Hf6C5 (space group C2/m)
functional: PBEsol
cell volume per atom: 13.4 Å^3/atom